| compound | space group | theory | volume [Å³ per atom] |
|---|---|---|---|
| PtNb5Ta6 | Immm | DFT (r2SCAN) | 17.6 |
| GaTeBr | Cmc21 | r²SCAN+rVV10 | 30.9 |
| C18H14FNO4 | P21 | r²SCAN+rVV10 | 9.1 |
| LuLiCs2Sb2 | Ibam | r²SCAN+rVV10 | 37.9 |
| CH6Cl3PZn | P1 | r²SCAN+rVV10 | 14.6 |
| MnGdRbSe3 | Cmcm | r²SCAN+rVV10 | 29.0 |
| Pt9MoSc2 | P4/mmm | DFT (r2SCAN) | 15.6 |
| C14H12N2NiO4 | P21/c | r²SCAN+rVV10 | 9.2 |
| CrMoB | Pnma | DFT (r2SCAN) | 10.7 |
| AlSr2Si3 | Imm2 | DFT (r2SCAN) | 23.4 |
| V4Cr3Pt | P4/mmm | DFT (r2SCAN) | 13.2 |
| HgAg2I3Br | Cm | r²SCAN+rVV10 | 35.1 |
| MnFrAtO6 | P312 | r²SCAN+U | 18.3 |
| Pt12CoFe3 | P4/mmm | DFT (r2SCAN) | 14.6 |
| La2NSe | R-3m | DFT (r2SCAN) | 23.1 |
| Cr2GeC | R-3m | DFT (r2SCAN) | 12.1 |
| RhNi3Ca2Ge4 | P-4m2 | DFT (r2SCAN) | 16.4 |
| RuLa8Ge2 | C2/m | DFT (r2SCAN) | 31.4 |
| Al12IrSc4 | Im-3m | DFT (r2SCAN) | 17.2 |
| Ru2La2CP2 | C2/m | DFT (r2SCAN) | 18.4 |
| Sc5CBi2Sb | P4/mmm | DFT (r2SCAN) | 22.8 |
| TaSnYb2O6 | C2/m | DFT (r2SCAN) | 14.3 |
| Pt3PdSc2Si4 | P-4m2 | DFT (r2SCAN) | 16.2 |
| Cu2ZnO4 | P-1 | DFT (r2SCAN) | 10.2 |
| CrRh3S4 | P-43m | DFT (r2SCAN) | 20.1 |
| WTa2 | C2/m | DFT (r2SCAN) | 17.2 |
| RuThSb2 | P4/nmm | DFT (r2SCAN) | 24.2 |
| PdMo5Nb6 | Immm | DFT (r2SCAN) | 16.6 |
| C32H16GeI4N8 | P-1 | r²SCAN+rVV10 | 12.4 |
| Hg2CaRb3Cl9 | P-3m1 | r²SCAN+rVV10 | 29.4 |
| InFeCu2S4 | I-42m | DFT (r2SCAN) | 19.7 |
| PdTiHf | P4/nmm | DFT (r2SCAN) | 17.6 |